Relaxed structures from a DFT study of the reaction W(cyclo[CCHCHCHCHCH])* → W* + cyclo[CCHCHCHCHCH]* on Si-terminated tetragonal WSi2(112) precovered with 14.5 Si per nm²

They can include metastable forms and reference structures, such as a clean host or a free molecule. Learned potentials proposed many of the starting structures, and made any amorphous part.

A slab (Si78W24), relaxed in rev-vdW-DF2 with the first 48 atoms held:
102
Lattice="12.8777 0 0 -3.2607 9.6582 0 0 0 30" pbc="T T F"
Si 3.079 3.092 6
Si 9.518 3.092 6
Si -0.154 6.311 6
Si 6.285 6.311 6
Si 3.051 9.531 6
Si 9.49 9.531 6
Si 5.51 2.3 6.67
Si 11.949 2.3 6.67
Si 2.276 5.519 6.67
Si 8.715 5.519 6.67
Si -0.957 8.739 6.67
Si 5.482 8.739 6.67
W 1.479 1.485 7.321
W 7.918 1.485 7.321
W 4.685 4.705 7.321
W 11.124 4.705 7.321
W 1.451 7.924 7.321
W 7.89 7.924 7.321
Si 3.887 0.671 7.973
Si 10.326 0.671 7.973
Si 0.654 3.89 7.973
Si 7.093 3.89 7.973
Si 3.86 7.109 7.973
Si 10.299 7.109 7.973
Si 3.085 3.098 8.643
Si 9.524 3.098 8.643
Si -0.148 6.317 8.643
Si 6.29 6.317 8.643
Si 3.057 9.537 8.643
Si 9.496 9.537 8.643
W 5.493 2.283 9.294
W 11.932 2.283 9.294
W 2.26 5.503 9.294
W 8.699 5.503 9.294
W -0.973 8.722 9.294
W 5.465 8.722 9.294
Si 1.462 1.468 9.946
Si 7.901 1.468 9.946
Si 4.668 4.688 9.946
Si 11.107 4.688 9.946
Si 1.435 7.907 9.946
Si 7.874 7.907 9.946
Si 3.893 0.676 10.616
Si 10.332 0.676 10.616
Si 0.66 3.896 10.616
Si 7.099 3.896 10.616
Si 3.866 7.115 10.616
Si 10.304 7.115 10.616
W 3.081 3.092 11.327
W 9.514 3.08 11.255
W -0.156 6.32 11.275
W 6.277 6.318 11.334
W 3.037 9.514 11.308
W 9.491 9.533 11.32
Si 5.511 2.261 11.895
Si 11.925 2.303 11.888
Si 2.261 5.503 11.912
Si 8.725 5.499 11.877
Si -0.99 8.745 11.906
Si 5.455 8.726 11.9
Si 1.447 1.472 12.627
Si 4.693 4.703 12.627
Si 11.096 4.674 12.646
Si 7.891 7.94 12.643
Si 7.909 1.463 12.707
Si 1.436 7.932 12.675
W 10.361 0.714 13.205
W 0.64 3.915 13.208
W 7.148 3.891 13.19
W 10.333 7.102 13.214
W 3.874 0.711 13.269
W 3.838 7.109 13.322
Si 9.565 3.142 13.847
Si -0.204 6.254 13.811
Si 6.271 6.232 13.935
Si 3.047 9.532 13.946
Si 2.975 3.102 13.96
Si 9.341 9.286 14.113
Si -0.634 2.062 14.49
Si 5.44 2.603 14.485
Si 8.643 5.641 14.483
Si -0.746 8.545 14.527
Si 5.465 8.993 14.485
Si 2.052 5.701 14.587
Si 2.71 1.326 15.638
Si -0.463 4.242 15.717
Si 9.72 1.433 15.774
Si 7.806 3.287 15.773
Si 4.657 5.995 15.76
Si 10.761 6.134 15.796
Si 4.939 0.451 15.97
Si 3.366 8.013 16.052
Si 0.515 0.493 16.249
Si 3.766 3.798 16.206
Si 6.857 6.96 16.236
Si 1.205 7.126 16.675
Si 11.751 2.209 16.927
Si 5.721 2.516 16.929
Si 1.585 4.836 16.873
Si 8.623 5.35 16.919
Si -1.03 8.086 16.874
Si 5.537 8.972 16.885
